Computed values

Q: What does transition-state theory on rev-vdW-DF2 on r2SCAN+rVV10 geometries give for one H2O molecule in LaAlO₃ in non-crystalline form (remark: not checked against measurements; a learned potential made the glass; may hold only below about 10^-5 Pa; for the intact gas, which may also react with the glass; may be too low, as a cell with no path isn't counted; uncertain by an order of magnitude or more; a real film may be far more permeable; in some cells the gas reacts beyond the saddle, or one of the path's saddles is unconfirmed, so the barrier may be too low, or a lower path may be missing)?
A: The log10(permeability in mol/(m s Pa)), 25 °C, dilute gas, median from one supercell is -44.9.

Q: What does harmonic transition-state theory on rev-vdW-DF2 give for the dissociation CH₃CH(CH₃)OH* → CH₃C(CH₃)OH* + H* on the Mo(110) surface precovered with 1.1 toluene molecules per nm² (1.75 nm² cell) (remark: this method missed its lab check on clean surfaces' barriers; any barrier to entering the layer is left out; may be too fast, as any rise to the separated fragments isn't counted)?
A: The log₁₀ of the reaction probability per gas-surface collision at 300 °C, without blocking by the layer is -3.0.